amorphous In-Zn oxide (In:Zn = 5:1), O atom (neighbours In at 1.99 Å (which has 4 O), In at 2.15 Å (5 O), In at 2.21 Å (5 O); 1.94 Å from the defect) at an O vacancy (charge +2; the missing O was bonded to 3 In; nearest metals In at 1.9 Å, In at 2.0 Å, In at 2.2 Å, In at 3.7 Å and In at 3.9 Å)
functional: HSE06 ΔSCF on r²SCAN geometries
remark: not checked against measurements; a learned potential made the glass; without the cell's charged background, about 0.2 eV higher per unit of positive charge
O 1s chemical shift in binding energy, referenced to the average of all O sites in the defect-free film: 0.38 eV

bare Al(111), O atom (in C5H7CuO2; bonded to C, and to Al of the surface) of the adsorbed product of the step Cu(acac)2 → Cu(acac)* + acac*, coverage 0.91 per nm²
functional: PBEsol ΔSCF on r²SCAN+rVV10 geometries
remark: not checked against measurements; the product may have lower forms
E_B(O 1s) + Φ(adsorbate-free surface) − E_B(O 1s of O bonded to 2 H in gas-phase H₂O): -3.74 eV

monoclinic hafnium dioxide in P2₁/c, F-on-O substitution paired with a La-on-Hf substitution, charge -2, on the O site with 3 Hf at 2.04 to 2.14 Å, atom: O with 2 Hf at 1.98 to 2.07 Å and 1 La at 2.23 Å, 2.2 Å from the defect
functional: HSE06 ΔSCF on r²SCAN geometries
remark: such values missed their lab check
O 1s BE shift referenced to the same crystallographic site in the pristine host: -0.83 eV
O 1s XPS chemical shift vs. the mean of all oxygen sites in the defect-free crystal: -1.09 eV

clean Cu(110), O atom (in C6H5CoO; bonded to C) of the adsorbed product of the step CoCp(CO)2 → Co(C5H5)(CO)* + CO*, adsorbed at a surface density of 0.93 × 10¹⁴ per cm²
functional: PBEsol ΔSCF on r²SCAN+rVV10 geometries
remark: not checked against measurements; the product may have lower forms
E_B(O 1s) plus adsorbate-free surface work function, minus E_B of O bonded to C in gaseous CoCp(CO)2: -3.24 eV

amorphous InGaZnO4 of low density (5.24 g/cm³), O atom (neighbours Ga at 1.83 Å (which has 4 O), In at 2.06 Å (5 O), In at 2.08 Å (6 O); 2.65 Å from the defect) at an O vacancy holding one H (charge -1; as H on metal; the missing O was bonded to 1 In, 1 Ga and 1 Zn; nearest metals Ga at 1.5 Å, Zn at 1.7 Å, In at 2.3 Å, Zn at 3.0 Å and Zn at 3.3 Å)
functional: HSE06 ΔSCF on r²SCAN geometries
remark: not checked against measurements; a learned potential made the glass; it may ionize in a larger cell; metals trap two of the electrons, and in HSE06 such forms are almost never as stable as charge +1; without the cell's charged background, about 0.2 eV higher per unit of positive charge
O 1s chemical shift in binding energy, referenced to the average of all O sites in the defect-free film: 0.13 eV

zircon-type hafnium orthosilicate, B-on-Si substitution paired with a H interstitial, charge 0, atom: O with 1 H at 0.97 Å, 2 Hf at 2.10 to 2.21 Å and 1 B at 2.26 Å, 1.0 Å from the defect
functional: r²SCAN ΔSCF
remark: such values missed their lab check
O 1s binding energy shift with respect to the pristine bulk: 0.37 eV
initial-state component of the oxygen 1s XPS chemical shift, referenced to the defect-free host: 0.17 eV
ΔE_B(O 1s) due to final-state effects (vs. the pristine host): 0.20 eV

amorphous Ga-Zn oxide (Ga:Zn = 1:5), O atom (of a hydroxyl; neighbours Zn at 2.05 Å (which has 4 O), Zn at 2.13 Å (4 O), Zn at 2.47 Å (5 O); H at 0.965 Å; 0.97 Å from the defect) at interstitial H (charge -1; as a hydroxyl; nearest metals Zn at 2.4 Å, Zn at 2.6 Å, Zn at 2.7 Å, Zn at 2.7 Å and Zn at 2.7 Å)
functional: HSE06 ΔSCF on r²SCAN geometries
remark: a learned potential made the glass; metals trap two of the electrons, and in HSE06 such forms are almost never as stable as charge +1; includes a lasting rearrangement of the glass; without the cell's charged background, about 0.2 eV higher per unit of positive charge
O 1s chemical shift in binding energy, referenced to the average of all O sites in the defect-free film: 0.76 eV

non-crystalline In-Ga oxide of metal composition In:Ga = 1:5, O atom (neighbours Ga at 1.78 Å (which has 5 O), Ga at 1.78 Å (4 O); 3.88 Å from the defect) at an O vacancy (charge 0; the missing O was bonded to 2 In and 2 Ga; nearest metals Ga at 1.0 Å, Ga at 2.2 Å, In at 2.2 Å, In at 2.8 Å and Ga at 3.2 Å)
functional: LAK ΔSCF on r²SCAN geometries
remark: not checked against measurements; a learned potential made the glass
O 1s chemical shift in binding energy, referenced to the average of all O sites in the defect-free film: -0.76 eV